r²SCAN predicts that CuLuSrS₃ (Cmcm) has a highest zone-centre vibration of the computed cell of 307.9 cm⁻¹.
r2SCAN+D4 gives Cd₃Mg₂Te₅ (I-4m2) a volume of 34 Å³ per atom.
r²SCAN predicts that In₂KF₇ (Cmmm) (remark: without LO-TO splitting) has a highest zone-center phonon of 546 cm⁻¹.
GGA-PBEsol predicts that Nb₃V₄ (I4/mmm) has a volume of 15 Å³ per atom.
SevenNet-0 (machine-learned potential) gives MgCd2ZnSe4 (R3m) a lowest optical phonon at the zone centre (negative if imaginary) of 30.86 cm⁻¹.
GGA-PBEsol gives CuIn3P2S2 (P-4m2) an elastic constant C44 of 37.33 GPa, a Poisson's ratio (Hill average) of 0.323, a longitudinal speed of sound in a polycrystal of 4.738 km/s, a transverse speed of sound in a polycrystal of 2.424 km/s and an elastic Debye temperature of 284.1 K.
CHGNet 0.3.0 (machine-learned potential) predicts that CuMnAs (P4/nmm) (-1% biaxial strain in the (001) plane) (remark: not the ground state) has a lowest optical phonon at the zone centre (negative if imaginary) of 57.52 cm⁻¹.
LDA predicts that YLaMg (I4mm) (remark: doubtful: it includes the strain energy of another functional's geometry) has a formation energy of 0.0 eV per atom.
PET-OMAD-S (machine-learned potential) gives Li3Cu (Pmm2) a volume of 15 Å³ per atom.
GGA-PBEsol predicts that ZrSrO₂S (P4mm) has a formation energy of -2.9 eV per atom.
rVV10 predicts that Be₄Te₃S (Pm) has a hole mass (harmonic mean over directions) of 0.340 m_e, a shear modulus (Hill average) of 17.66 GPa, a Young's modulus (Hill average) of 44.41 GPa, a highest zone-centre vibration of the computed cell of 539.6 cm⁻¹, an energy of mixing from BeTe and BeS in the R-3m structure of 46.83 meV/atom and a Poisson's ratio (Hill average) of 0.257.
PET-MAD-S 1.6+D3(BJ) (machine-learned potential) predicts that BeTe (P-3m1) has a volume of 23 Å³ per atom.